Calculated properties

PBE0-D3(BJ)/SMD//B3LYP-D4 gives the aqueous cleavage of the Si-Ge bond of SiHF2-GeH3 (a cluster model of SiGe) by HF2⁻ (3 further explicit waters, etchant at 1 mol/L, associative path) (remark: this method missed its lab check) a ΔG of the reactant complex vs. separated reactants (25 °C) of 30.0 kJ mol⁻¹, a relative Gibbs energy of intermediate 1 (adduct, 25 °C, separated reactants = 0) of 0.3 kJ mol⁻¹, a Gibbs free energy of TS2 (Si–F bond formation with H transfer) relative to the separated reactants at 25 °C of 31.3 kJ mol⁻¹, a Gibbs energy ΔG of the 2nd intermediate (addition complex) relative to the infinitely separated reactants at 25 °C of 26.1 kJ mol⁻¹, a Gibbs free energy change from the isolated reactants to transition state 3 (silicon–germanium bond scission) at 25 °C of 40.7 kJ mol⁻¹ and a ΔG(INT3) vs. separated reactants (bond broken, new group on the center, 25 °C) of 1.0 kJ mol⁻¹.
ωB97X-D3(BJ) predicts that gaseous TiFCl2 (name: dichlorofluorotitanium) has a Ti–F interatomic distance of 1.759 angstrom, a centre-to-ligand Ti–Cl distance of 2.201 angstrom, a Cl–Ti–Cl valence angle of 120 ° and a Cl–Ti–F interatomic angle of 120 °.
r²SCAN-D4//ωB97X-D3(BJ) gives the electron-impact fragmentation of SeOF3 gas into the cation SeOF2⁺ and the atomic anion F⁻ (remark: not checked against measurements) a 0 K thermochemical threshold energy of 9.63 eV.
CCSD(T)//ωB97X-D3(BJ) gives the gas-phase ion-pair formation e⁻ + GaCl(OH2) → GaCl⁻ + H2O⁺ + e⁻ (remark: not checked against measurements) a 0 K thermochemical threshold energy of 12.62 eV.
r²SCAN+rVV10//rev-vdW-DF2 gives the elementary step CF3C(O)CC(O)CF2O* + * → CF3C(O)CC(O)CFO* + F* on Cu(111) (remark: the same calculation in rev-vdW-DF2 missed its lab check) a barrier height from the adsorbed reactant to the transition state of 0.23 eV.
rev-vdW-DF2 gives TaCp(NH)(CO)2 adsorbed on N-terminated ε-TaN(10-11) (remark: this method missed its lab check; some starts fell apart, so it may be short-lived) an energy of formation from Ta(s), CH4(g), H2O(g), NH3(g) and H2(g) of 3.50 eV.
HSE06-D3//r²SCAN+rVV10 predicts that SiH2Cl2 adsorbed on GaN(0001) with NH2 on 3/4 of the top Ga atoms and NH3 on the remaining 1/4 (undissociated, 0.95 molecules/nm²) (remark: not checked against measurements; the slab has an unscreened polarization field) has an adsorbate binding energy E_b (more negative = stronger binding) of -0.43 eV.
r²SCAN ΔSCF predicts that an O atom (neighbours Zn at 1.83 Å (which has 4 O), Zn at 1.91 Å (4 O), Zn at 1.92 Å (4 O)) in amorphous 1:1:2 indium-gallium-zinc oxide (undefected host, quenched structure no. 1) (remark: not checked against measurements; a learned potential made the glass) has an O 1s core-level binding energy shift relative to the O average in the defect-free film of -0.71 eV.
r²SCAN+rVV10 predicts that a single Ir adatom at an Ge-substituted B-type step of Ir(111), with every second edge atom replaced by Ge (remark: this method missed its lab check on metal adatoms; the adatom is metastable, as it's lower once it enters or rearranges the surface; the added element's arrangement is assumed) has an adatom binding energy at the foot of the step, relative to the free atom (negative if bound) of -6.493 eV.
HSE06 gives an In atom (bonded to 5 O at 2.07 to 2.21 Å; 2.6 Å from the defect's centre; 4.5 Å into the amorphous InGaZnO4 from the interface) at an O vacancy (charge +2; 5.2 Å into the amorphous InGaZnO4 from the interface) in a stack of amorphous HfO2/amorphous InGaZnO4 heterostructure (remark: one small model of the interface; includes a wider rearrangement of the stack; atoms move off their sites) an indium partial atomic charge (IAO scheme, ground state) of 1.19 e.
RPBE//rev-vdW-DF2 predicts that the elementary step SiCl3F* + * → SiCl3* + F* on CoSi2(111) with Si termination (remark: the reactant is unbound in this method, so this means little) has a barrier height from the adsorbed reactant to the transition state of 1.51 eV.
HSE06 predicts that Mg on Si's site in β-Si3N4 (P63/m) (charge 0, spin 1, about Cs symmetry, nucleus: N with 3 Si at 1.74 to 1.77 Å, 2.84 Å from the atom with the most spin, mean of 2 alike) has a net p-electron spin within the atom's projector augmented-wave sphere of 0.065 electrons.
r2SCAN gives an O vacancy with added H near the interface of amorphous HfO2 on amorphous InGa3Zn2O8 (0.2 Å into the amorphous HfO2 from interface 1) (remark: one site in one model; the passivant doesn't stay bonded at the defect; its depth differs with its charge; this method missed its lab check) an O-H bond distance, charge state +3 of 1.008 angstrom, a harmonic O–H stretching wavenumber in charge state +3 of 2798 1/cm, an anharmonic O–H stretch-mode frequency at charge state +3 of 2270 1/cm, a harmonic ν(O-D) at q = +3 of 2037 1/cm and an anharmonically corrected O-D stretch wavenumber for charge state +3 of 1764 1/cm.
r2SCAN predicts that Ni substituting for Al at the Σ5 (310)[001] symmetric tilt grain boundary in NiAl with the CsCl structure (a single antisite in a boundary cell of area 0.78 nm²) (remark: not checked against measurements; the host has moments that may be an artifact) has a Rice-Wang change in work of separation per antisite atom, with the antisite atom left at its as-cleaved site (negative = embrittling) of 0.78 eV, a change in the work of separation per area (antisite atom left where the cleavage finds it) of 0.16 J/m² and a free-surface segregation energy from a substitutional site in bulk NiAl (negative if bound) (antisite atom left where the cleavage finds it) of 0.18 eV.
r²SCAN with semicore states gives an O atom (bonded to 2 In, 1 Ga and 1 Zn at 1.93 to 2.28 Å) in a-InGaZnO4 (cooling rate 270 K/ps) (undefected host, quenched structure no. 8) (remark: such values missed their lab check; a learned potential made the glass) a ¹⁷O quadrupolar coupling constant C_Q of 5.11 MHz.
ωB97X-D3(BJ) predicts that gaseous ZrCp2Cl⁻ (singlet, anion of: chlorobis(cyclopentadienyl)zirconium) (remark: a ground state's spin is unsure) has a shortest centre–ligand Zr–C bond distance of 2.380 angstrom, a maximum centre-to-ligand Zr–C distance of 2.525 angstrom, a Zr–Cl interatomic distance of 2.523 angstrom, an angle subtended at Zr by Cl and the cyclopentadienyl ring centre of 111 ° and an angle at Zr between the Cp ring centers of 139 °.